Simulation summary

1. TiWNiAl in F4̄3m: optB88-vdW bulk modulus K 169 GPa
2. K₂Li₂PtO₄ in C2/m: MACE-MPA-0 (machine-learned potential) bulk modulus K 65 GPa
3. KRbAuBr₃F in Pm: PBEsol bulk modulus K 14 GPa
4. RbSc₂Br₇ in Cmmm: PBEsol bulk modulus K 33 GPa
5. Sc2MnRu3Si4 in C222: PBEsol (remark: doubtful: it relaxed to a cell whose proportions differ from the given one's by over 8%) bulk modulus K 166 GPa
6. ZnLuGaSe₂STe in P1: PBEsol bulk modulus K 31 GPa
7. CdGa₂GeAs₄ in I4̄2m: LDA bulk modulus K 68 GPa
8. Mo₃Cu in P2/m: PBEsol bulk modulus K 245 GPa
9. Zr5Sn3O16 in P1: PBEsol bulk modulus K 213 GPa
10. Ag₆CuNiIn₄ in Cm: SevenNet-0 (machine-learned potential) bulk modulus K 81 GPa
11. Cs₃RbCa₄As₂Sb₂ in I4mm: SevenNet-0+D3(BJ) (machine-learned potential) bulk modulus K 18 GPa
12. Hf₂Ru₆B in Fm3̄m: SevenNet-0 (machine-learned potential) bulk modulus K 236 GPa
13. Zn₂Cd₄Te₅Se in Cm: PBEsol bulk modulus K 45 GPa
14. TaAl in P-6m2: LDA bulk modulus K 169 GPa
15. Sc₆N₃SO₂ in C2/m: PBEsol bulk modulus K 176 GPa
16. Ca₂Au₃Ga in Cm: PBEsol bulk modulus K 75 GPa